- amorphous In-Ga-Zn-O (In:Ga:Zn = 3:2:1), O atom (bonded to 4 In; 3.27 Å from the defect) at an O vacancy (charge +2; the missing O was bonded to 1 In, 1 Ga and 1 Zn; nearest metals In at 2.2 Å, Ga at 2.5 Å, Zn at 2.7 Å, Zn at 2.7 Å and In at 3.5 Å): r2SCAN (remark: not checked against measurements; a learned potential made the glass; without the cell's charged background, about 0.2 eV higher per unit of positive charge; with the core hole its sign may differ) initial-state O 1s core-level binding energy shift relative to the O average in the defect-free film 0.17 eV, initial-state chemical shift of the O 1s XPS binding energy from the same atom's defect-free value 0.18 eV
- (2×2)-O_hcp/Ru(0001) at θ_O = 0.25, surface O atom (bonded to Ru, and to Si of the adsorbate; 0.7 Å above the adsorbate-free surface's top heavy atom) beside intact adsorbed SiH2(NMe2)2, surface coverage 0.99 nm⁻²: r2SCAN on r2SCAN+rVV10 geometries (remark: at best metastable, as a reacted form is lower; a bond of the surface opens) ground-state Bader charge of O -1.29 e, final-state Bader charge of O, including the core-hole charge -0.84 e
- germanium telluride in No. 160, polar rhombohedral structure, in biaxial tension in (11-20), equal strains in the plane, free along its normal: r2SCAN stored elastic energy when biaxially strained by 0.8% 0.9 meV/atom, stored elastic energy when biaxially strained by 2% 4.8 meV/atom, stored elastic energy when biaxially strained by 4% 17.1 meV/atom, stored elastic energy when biaxially strained by 6% 35.1 meV/atom
- diamond (carbon), substitutional Rh impurity, charge 0, spin 1/2, about C3v symmetry, nucleus: C with 4 C at 1.52 to 1.54 Å, 3.65 Å from the atom with the most spin, mean of 3 alike: PBEsol on HSE06 geometries A_iso(¹³C) 8.00 MHz, axial component b of the carbon-13 hyperfine tensor (A∥ = a + 2b) 1.11 MHz, integrated spin magnetization in the atom's Voronoi volume 0.008 electrons
- amorphous In-Ga oxide (In:Ga = 1:5), interstitial H (charge 0; as H on metal; nearest metals Ga at 2.1 Å, Ga at 2.1 Å, Ga at 2.6 Å, Ga at 3.0 Å and Ga at 3.1 Å): HSE06 (remark: not checked against measurements; a learned potential made the glass) ΔE vs. mean of neighbouring charge states (positive if this form is never stable, hydride at -1 only) 2.07 eV
- near-interfacial H_i defect in the SiO₂-on-4H-SiC(112̄0) structure, bonded to 1 C + 1 Si at q = +1 and to 2 Si at q = -1, 4H-SiC, 1.5 Å from interface 1: r2SCAN (remark: one site in one model; the same calculation in HSE06 missed its lab check) effective correlation energy U_eff at charge state 0 -0.17 eV
- quartz (silica) in No. 154, Ga-Mg pair (Ga_{Si}–Mg_{Si}), charge 0, spin 1/2, about C1 symmetry, nucleus: Ga with 4 O at 1.74 to 2.21 Å, part of the defect, 3.55 Å from the atom with the most spin: HSE06 nuclear quadrupole coupling constant (NQCC) of gallium-69 72.6 MHz, η 0.24, integrated spin magnetization in the atom's Voronoi volume 0.000 electrons
- HZO in No. 7, oxygen divacancy (V_{O}–V_{O}), O site with Hf×2, Zr×1 at ⟨d⟩ = 2.11 Å plus O site with Hf×2, Zr×2 at ⟨d⟩ = 2.19 Å, spin moment 1 μB at q = -1, 0 μB at q = -2, metastable configuration for q = -1: DD-r2SCAN (remark: one charge is never the lowest (negative U); the host also self-traps holes; such values missed their lab check) PL FWHM (0 K, hole capture, initial charge -2) 0.39 eV
- interfacial Ru in the Cu(111)/Al₂O₃(0001) coincidence interface (alpha polymorph of Al₂O₃, O-terminated), solute coverage 1 atom per 0.72 nm², 13:4 coincidence cell, 13.9° rotation, Al₂O₃ strained -4.2% and -4.2%: r2SCAN (remark: not checked against measurements; an idealized interface, with no sites tried inside the Al2O3; the host has moments that may be an artifact; may depend strongly on the coverage; the conductor would break within itself first; the fracture surfaces are metastable; the bare oxygen-rich face may have a lower form) free-surface segregation energy of a solute from a substitutional site in bulk Cu to the Cu fracture surface (negative if bound) 0.04 eV
- Mo(110), with half a layer of O in threefold hollows (2×1), O atom (in C12H10Co2O6; bonded to C; one of 5 alike) of reacted dicobalt hexacarbonyl tert-butylacetylene (rearranged), coverage 0.55 per nm²: PBEsol ΔSCF on r2SCAN+rVV10 geometries (remark: its lab check passed, but had no case like this; other products may be lower) E_B(O 1s) (E_F = 0, calibrated to one experimental line) 532.46 eV
- β-gallium oxide, S-Li pair (S_{O}–Liᵢ), charge +1, on the O site with 3 Ga at 1.84 to 1.94 Å, atom: Ga with 3 O at 1.82 to 1.85 Å and 1 S at 2.17 Å, 2.2 Å from the defect: HSE06 ΔSCF on r2SCAN geometries (remark: such values missed their lab check, which had only other elements) Ga 2p binding energy shift with respect to the corresponding site in the pristine bulk 0.36 eV, Ga 2p core-level binding energy shift relative to the average over Ga sites in the perfect crystal 0.41 eV
- InAlP₂ (space group P-4m2) in which Mg replaces 6.25% of the In atoms (6.8×10²⁰ cm⁻³), non-SOC calculation, ordered alloy host at its undoped r2SCAN lattice constants, periodic neutral impurity array: TASK on r2SCAN geometries (remark: not checked against measurements) E_C at 0.21 of ΓZ minus E_CBM (undoped host) 0.108 eV, Δ energy of the conduction valley 0.21 of the way from Γ to Z above the CBM, doped vs. undoped -0.005 eV, conduction valley energy at R relative to the CB edge, undoped host 0.103 eV, Δ energy of the R conduction valley above the CBM, doped vs. undoped 0.027 eV